{"formula": "Si(100)(2×1) with two I atoms per dimer (one on each Si)", "case": "etch step (*Si)2(*SiI)SiI + F2(g) → (*Si)2SiIF + *SiIF (F2 breaking the Si-Si dimer bond), 1.18 nm² surface cell", "xc": "HSE06-D3(BJ)//r2SCAN+rVV10", "remark": "a ligand bridges two atoms, which the equation doesn't show; includes the strain of a crowded layer; its k-points omit Γ, so the gap may be too wide", "computed thin-slab E_gap incl. surface states after reaction and desorption of any volatile product [eV]": 1.84, "slab HOMO energy vs. vacuum after reaction, with any gas-phase product removed [eV]": -5.84, "lowest unoccupied orbital energy ε_LUMO of the slab relative to E_vac (post-step, any volatile product removed) [eV]": -4.00}
{"formula": "a-InGaZnO (In:Ga:Zn = 5:1:6)", "case": "Zn atom (bonded to 4 O; 2.35 Å from the defect) at interstitial H (charge -1; as a hydroxyl; nearest metals Zn at 2.3 Å, Zn at 2.4 Å, Zn at 2.5 Å, In at 2.9 Å and Zn at 2.9 Å)", "xc": "DFT-r2SCAN", "remark": "such values missed their lab check; a learned potential made the glass; it may ionize in a larger cell; metals trap two of the electrons, and in HSE06 such forms are almost never as stable as charge +1; includes a lasting rearrangement of the glass", "C_Q (e²qQ/h) of ⁶⁷Zn [MHz]": 29.1, "quadrupolar asymmetry": 0.61}
{"formula": "3C-silicon carbide", "case": "Ir on the Si site, net spin moment: 0 μB for charge +1, 1 μB for charge 0", "xc": "DD-r2SCAN", "remark": "such barriers missed their lab check, and real ones can be far lower", "nonradiative electron capture barrier in the Marcus approximation, charge state +1 before capture [eV]": 0.07}
{"formula": "isolated Mo adatom on clean m-WO3(001)", "case": "not reacted with the substrate", "xc": "r2SCAN+rVV10", "remark": "this method missed its lab check; an atom lies within the surface; rests on an intact structure that is metastable against reacting with the surface", "E_b = E_slab + E_atom − E_slab+atom [eV]": 4.58}